DFT results

- BaHgAsF (P4/nmm), (100) surface plane, 6.7 Å thick film: DFT (r2SCAN) surface energy 0.5 J/m2
- Ta5CdS12 (P-62m), close dopant pair: DFT (r2SCAN) (remark: doubtful: it includes the strain energy of another functional's geometry) interaction energy of the pair (negative for attraction) 0.788 eV
- In3P2As (Cc), (010) surface plane, 18.9 Å thick film: DFT (r2SCAN) surface energy 0.6 J/m2
- zinc-blende CdS (F-43m), Ca substituting for Cd, 1 in 16: DFT-PBEsol substitution energy -2.4 eV
- PtSnSe (Pca21), (100) surface, 12.5 Å film: DFT-PBEsol mean distance to the nearest neighbour 2.531 Å, distance between the film's outermost nuclei 10.99 Å, shortest distance between two atoms 2.443 Å
- Zr2IrP (P21/m), (010) surface, 7.6 Å film: DFT (LDA) work function 3.6 eV
- gupeiite (triiron silicide), Fe-site Zr (next to 4 Fe and 4 Si), 1 out of 24: r2SCAN+rVV10 substitution energy 0.9 eV
- Ta3V2Mo3 (Immm), (010) surface plane, 11.2 Å thick film: hybrid DFT (HSE06) work function 4.8 eV
- HfRhGe (P31m), neutral antisite Rh on the Hf sublattice, 27-atom cell, μi = μi(pure element): DFT-PBEsol defect formation energy 1.4 eV
- Ba2P (Fd-3m), (001) surface plane, 6.6 Å thick film: PBEsol+D3(BJ)-ATM surface energy 0.4 J/m2
- SrPd2Al (R-3m): PET-OMat-S (machine-learned potential) elastic constant C44 16.95 GPa, Poisson's ratio (Hill average) 0.316, longitudinal speed of sound in a polycrystal 3.732 km/s, transverse speed of sound in a polycrystal 1.935 km/s, elastic Debye temperature 228.2 K
- CdZn2S2Se (P63mc), (10-10) surface plane, 3.4 Å thick film: r2SCAN+SOC (remark: doubtful: it includes the strain energy of another functional's geometry) surface energy 0.3 J/m2
- Rb10CuAuO4Te2 (I4/mmm): SCAN volume 33 Å³/atom
- Ga5AlSn (P4/mmm), Sn-site Pb, 1 out of 4: hybrid DFT (HSE06) density of states within about 0.4 eV of the Fermi level 0.329 states/eV per atom
- cesium sodium iron chloride double perovskite (Fm-3m): mBEEF net moment 0.5 μB/atom
- MgLaCuP2 (P3m1): MACE-MPA-0 (machine-learned potential) elastic constant C44 35.99 GPa, Poisson's ratio (Hill average) 0.281, longitudinal speed of sound in a polycrystal 5.205 km/s, transverse speed of sound in a polycrystal 2.875 km/s, elastic Debye temperature 348.1 K
- NbMo2Se4Te2, neutral Te-on-Se antisite (next to 2 Mo and 1 Nb) in a sheet, 27-atom cell: DFT (r2SCAN) (remark: doubtful) work function 5.3 eV
- InAl3Sb4 (I-42m), neutral vacancy on the Al sublattice (site 1 of 2), 32 atoms/cell: hybrid DFT (HSE06) calculated widest gap near the Fermi level 1.145 eV, calculated gap between filled and empty levels 0.000 eV
- Hf2TiS5Se (Cm): HSE06+D3 calculated smallest direct gap 1.259 eV
- TiNbAlN (P-6m2): DFT-PBEsol elastic constant C33 327.6 GPa, elastic constant C44 140.2 GPa, Poisson's ratio (Hill average) 0.232, longitudinal speed of sound in a polycrystal 7.758 km/s, transverse speed of sound in a polycrystal 4.583 km/s, elastic Debye temperature 636.7 K
- TaNb9C5 (P3m1), C-site Si (site 5 of 5), with 6.67% silicon: DFT (r2SCAN) lattice constant a 3.153 Å, lattice constant c 24.98 Å, mean distance from the doped site to its 6 nearest neighbours 2.376 Å, change in volume per atom 1.774 %
- FeB4 (P63/mmc), (10-10) surface, 4.9 Å film: hybrid DFT (HSE06) net moment 0.5 μB/atom
- Y10Ga3Bi3 (P-62m), neutral Ar interstitial defect, 32-atom cell, μi = μi(pure element): DFT-PBEsol defect formation energy 2.3 eV
- Y4CSn2 (I4/mmm), Ga substituting for Sn, 1 in 10: PET-MAD-S 1.6 (machine-learned potential) substitution energy 1.1 eV